At the transition-state theory on optB88-vdW//r2SCAN+rVV10 level, the reaction MoO2Cl2 → MoO2Cl* + Cl* at a full inhibitor layer of acetylacetone (enol) (bound by Hacac + OH* → C5H7O2* + H2O; 3.3 per nm²), less one molecule per cell, on amorphous HfO2 with 6.7 OH/nm² (lateral cell area 1.19 nm², under 10 Pa of gas) (remark: not checked against measurements; from a constrained structure, not a true saddle; one patch of a glass that a learned potential made; the inhibitors move aside, over an unknown barrier; the product can fall back, so it assumes a further step that takes 1 s; the top may be a constrained point on the way into the layer; the top of the way in, as none of the reaction's own was located; with estimated vibrations) shows a lg(r_net / s⁻¹) per site, competing pathways excluded, T = 250 °C of -2.9. According to transition-state theory on r2SCAN+rVV10, the reaction [C6H5FN]* + HfCl4 → Cl* + [C6H5FN]HfCl3* at a full inhibitor layer of FC6H4NH2 (bound by FC6H4NH2 → C6H5NF* + ½ H2; 2.7 per nm²) on bare W(110) (1.48 nm² cell, gas at 10 Pa) (remark: not checked against measurements; an unconfirmed saddle; other bonds change too; the product can fall back, so it assumes a further step that takes 1 s; the true top may be higher; with estimated vibrations) has a lg(r_net / s⁻¹) per site, competing pathways excluded, T = 150 °C of 4.2.